Ru_3 cluster on the bare buckled-dimer Si(100) surface in its p(2×2) cell, lowest-energy motif found, surface reactions not excluded by r²SCAN+rVV10 (remark: an atom lies within the surface; it reacts with the surface, and a lower structure may well be missing) → shortest Ru-Ru distance within the cluster 2.93 Å, shortest distance to a surface Si atom 2.30 Å, net Hirshfeld spin moment on the cluster 0.0 μB, adhesion energy against the free cluster frozen in this shape (positive if bound) 16.45 eV
reaction Ru(cymene)(chd)* → Ru(cymene)* + chd* on Ru(0001), chd: 1,3-cyclohexadiene, cymene: p-cymene by RPBE//rev-vdW-DF2 (remark: this method puts whole depositions too far uphill) → reaction energy (each species adsorbed separately) -2.46 eV